* gas-phase e⁻ + InCl2(hmds) → [InCl2]⁺ + hmds + 2 e⁻ (dissociative electron-impact ionization), hmds: bis(trimethylsilyl)amido: PBE0-D3(BJ)//ωB97X-D3(BJ) (remark: not checked against measurements) thermodynamic threshold energy at 0 K 11.33 eV
* gas-phase dissociative ionization e⁻ + Hf(NiPr2)(OMe)3 → Hf(NiPr2)(OMe)2 + OCH3⁺ (rearranged) + 2 e⁻: PBE0-D3(BJ)//ωB97X-D3(BJ) (remark: not checked against measurements) thermodynamic threshold energy at 0 K 12.29 eV
* gas-phase dissociative ionization e⁻ + MoO2H(iPr-amd) → MoO2(iPr-amd) + H⁺ + 2 e⁻, iPr-amd: N,N'-diisopropylacetamidinato: r2SCAN-D4//ωB97X-D3(BJ) (remark: not checked against measurements) thermodynamic threshold energy at 0 K 16.07 eV
* gas-phase dissociative ionization Pd(NH$_{2}$)(hfac) + e⁻ → Pd(NH$_{2}$) + hfac⁺ (rearranged) + 2 e⁻, hfac: hexafluoroacetylacetonato: ωB97M-V//ωB97X-D3(BJ) (remark: not checked against measurements) thermodynamic threshold energy at 0 K 13.02 eV
* gas-phase ion-pair formation e⁻ + SnMe3(NiPr2) → SnMe2(NiPr2)⁺ + CH3⁻ + e⁻: PBE0-D3(BJ)//ωB97X-D3(BJ) (remark: not checked against measurements) thermodynamic threshold energy at 0 K 8.58 eV
* gas-phase dissociative ionization e⁻ + SnCl2(NMe3) → SnCl2⁺ + NMe3 + 2 e⁻: CCSD(T)//ωB97X-D3(BJ) (remark: not checked against measurements) thermodynamic threshold energy at 0 K 11.23 eV
* the gas-phase dissociative ionization e⁻ + LaH(NEtMe)2 → La(NEtMe)2⁺ (rearranged) + H + 2 e⁻: B2GP-PLYP-D3(BJ)//ωB97X-D3(BJ) (remark: not checked against measurements) thermodynamic threshold energy at 0 K 7.23 eV
* the gas-phase dissociative electron attachment e⁻ + SiF2(OSiMe3) → SiF(OSiMe3)⁻ + F: CCSD(T)//ωB97X-D3(BJ) (remark: not checked against measurements) thermodynamic threshold energy at 0 K 4.50 eV
* gas-phase dissociative ionization e⁻ + Zr(SiH3)(NMe2)3 → Zr(SiH3)(NMe2)2 + NMe2⁺ (rearranged) + 2 e⁻: ωB97M-V//ωB97X-D3(BJ) (remark: not checked against measurements) thermodynamic threshold energy at 0 K 9.80 eV
* the gas-phase ion-pair formation e⁻ + TaCl3(OiPr)2 → TaCl2(OiPr)2⁺ + Cl⁻ + e⁻: B2GP-PLYP-D3(BJ)//ωB97X-D3(BJ) (remark: not checked against measurements) thermodynamic threshold energy at 0 K 6.13 eV
* gas-phase dissociative ionization e⁻ + YCp2(SiH3) → YCp(SiH3)⁺ + Cp + 2 e⁻: B2GP-PLYP-D3(BJ)//ωB97X-D3(BJ) (remark: not checked against measurements) thermodynamic threshold energy at 0 K 10.39 eV
* gas-phase dissociative ionization e⁻ + Co(EtCp)F → Co(EtCp) + F⁺ + 2 e⁻: B2GP-PLYP-D3(BJ)//ωB97X-D3(BJ) (remark: not checked against measurements) thermodynamic threshold energy at 0 K 22.45 eV
* the gas-phase ion-pair formation e⁻ + Mg(EtCp)F → MgF⁺ + EtCp⁻ + e⁻: ωB97M-V//ωB97X-D3(BJ) (remark: not checked against measurements) thermodynamic threshold energy at 0 K 9.59 eV
* gas-phase dissociative ionization e⁻ + In(OH)(Me-amd)2 → In(Me-amd)2 + OH⁺ + 2 e⁻, Me-amd: N,N'-dimethylacetamidinato: B2GP-PLYP-D3(BJ)//ωB97X-D3(BJ) (remark: not checked against measurements) thermodynamic threshold energy at 0 K 16.86 eV
* the gas-phase ion-pair formation e⁻ + CrO2(OH)(OiPr) → CrO(OH)(OiPr)⁺ + O⁻ + e⁻: r2SCAN-D4//ωB97X-D3(BJ) (remark: not checked against measurements; the double hybrid and the other functionals disagree) thermodynamic threshold energy at 0 K 11.84 eV
* the gas-phase dissociative electron attachment e⁻ + LaH(OEt)2 → La(OEt)2⁻ + H: PBE0-D3(BJ)//ωB97X-D3(BJ) (remark: not checked against measurements) thermodynamic threshold energy at 0 K 2.09 eV
* gas-phase dissociative electron attachment e⁻ + LaPhCl2 → LaPhCl⁻ (rearranged) + Cl: CCSD(T)//ωB97X-D3(BJ) (remark: not checked against measurements; spin-contaminated) thermodynamic threshold energy at 0 K 4.17 eV
* e + NbF2Cl3 → F + NbFCl3+ + 2e (dissociative ionization, gas phase): CCSD(T)//ωB97X-D3(BJ) (remark: not checked against measurements; some of this molecule's thresholds have a large triples correction) thermodynamic threshold energy at 0 K 12.64 eV
* gas-phase ion-pair formation e⁻ + Te(NEt2)(OH) → Te(OH)⁻ + NEt2⁺ (rearranged) + e⁻: CCSD(T)//ωB97X-D3(BJ) (remark: not checked against measurements) thermodynamic threshold energy at 0 K 5.35 eV
* gas-phase dissociative electron attachment e⁻ + Nb(O)HEt2 → NbHEt2 + O⁻: PBE0-D3(BJ)//ωB97X-D3(BJ) (remark: not checked against measurements) thermodynamic threshold energy at 0 K 6.15 eV
* gas-phase ion-pair formation e⁻ + MgH(NMe2) → MgH⁻ + NMe2⁺ (rearranged) + e⁻: r2SCAN-D4//ωB97X-D3(BJ) (remark: not checked against measurements) thermodynamic threshold energy at 0 K 7.90 eV
* gas-phase dissociative electron attachment e⁻ + Cr(CO)4(NMe3) → Cr(CO)3(NMe3)⁻ + CO: r2SCAN-D4//ωB97X-D3(BJ) (remark: not checked against measurements; the double hybrid and the other functionals disagree) thermodynamic threshold energy at 0 K 0.89 eV
* gas-phase ion-pair formation e⁻ + ZnMe(SiMe3) → ZnMe⁻ + SiMe3⁺ + e⁻: CCSD(T)//ωB97X-D3(BJ) (remark: not checked against measurements) thermodynamic threshold energy at 0 K 8.41 eV
* gas-phase dissociative ionization e⁻ + WO2(OtBu)2 → WO(OtBu)2⁺ + O + 2 e⁻: r2SCAN-D4//ωB97X-D3(BJ) (remark: not checked against measurements) thermodynamic threshold energy at 0 K 13.86 eV